crystal, space group, case, method, remark, result
C (carbon), Fd-3m, "C_i–Mg_C pair, charge -1, spin 1/2, about Cs symmetry, nucleus: C with 4 C at 1.34 to 1.51 Å, part of the defect, 1.34 Å from the atom with the most spin", r2SCAN on HSE06 geometries, in a test radical the isotropic part was over 25% off the all-electron value, isotropic ¹³C hyperfine coupling a -25.3 MHz; axial ¹³C hyperfine coupling b (A∥ = a + 2b) -1.91 MHz
"initially bare α-quartz SiO2(0001), closed by siloxane bridges, after replacing 3.5 O per nm² by S", -, 1.44 nm² cell, r2SCAN+rVV10, -, number of broken back bonds in the cell 0
3C-carborundum, -, "W_Si, 3C polytype, charge +1, spin 1/2, about D2d symmetry, nucleus: C with 3 Si at 1.89 to 1.91 Å and 1 W at 1.99 Å, 1.99 Å from the atom with the most spin, mean of 4 alike", PBEsol on HSE06 geometries, not a gapped ground state in this method, isotropic ¹³C hyperfine coupling a -9.02 MHz; axial ¹³C hyperfine coupling b (A∥ = a + 2b) 1.17 MHz; net spin on the atom (in its Voronoi cell) 0.027 electrons
wurtzite gallium mononitride, -, "Sc_Ga–Mn_Ga pair, charge -1, spin 5/2, about Cs symmetry, nucleus: Ga with 4 N at 1.90 to 1.96 Å, 3.18 Å from the atom with the most spin, mean of 2 alike", DD-PBE0 on HSE06 geometries, -, quadrupole coupling eQVzz/h of ⁶⁹Ga -12.9 MHz; net spin on the atom (in its Voronoi cell) 0.011 electrons
(-111)-oriented monoclinic ZrO2 after surface hydroxylation (4.5 × 10¹⁴ OH/cm² in bridging sites), -, "O atom (bonded to S) of intact adsorbed MeSO3H, coverage 0.75 per nm²", r2SCAN+rVV10, "at best metastable, as a reacted form is lower; a bond of the surface opens", bond length O-S 1.43 Å; height above the adsorbate-free surface's top heavy atom 3.1 Å
ordered In0.25Al0.75P, P-43m, "H_P, an ordered alloy", DFT-HSE06, a charge may not be stable; the host's gap may be too narrow, transition level above valence band (0/-1) 2.12 eV; transition level below conduction band (0/-1) 0.28 eV; transition level above valence band (-1/-2) 2.30 eV; transition level below conduction band (-1/-2) 0.11 eV
"indium zinc oxide (amorphous, 1 In per 5 Zn)", -, "In atom (bonded to 5 O; 3.62 Å from the defect) at interstitial H (charge -1; as H on metal; nearest metals Zn at 1.7 Å, Zn at 1.8 Å, Zn at 2.2 Å, Zn at 2.7 Å and Zn at 2.7 Å)", DFT-r2SCAN, "such values missed their lab check, which had only other elements; a learned potential made the glass; usually not the lowest form at this charge", quadrupole coupling C_Q of ¹¹⁵In -184 MHz; field-gradient asymmetry η 0.74
"Ge(001)-(2×1), bare except at the reaction site", -, "reaction BCl* → B* + Cl* (decomposition of an adsorbed fragment; the group's Cl moves to a surface Ge atom that is two bonds from its site) bridging the two atoms of one dimer (Ge and Ge), 2.56 nm² cell", transition-state theory on RPBE//r2SCAN+rVV10, r2SCAN+rVV10 missed its lab check on barriers, log10 of the rate constant of crossing the barrier in s⁻¹ (300 °C) 2.3; log10 of the rate constant of crossing the barrier in s⁻¹ (400 °C) 3.9; log10 of the rate constant of crossing the barrier in s⁻¹ (500 °C) 5.0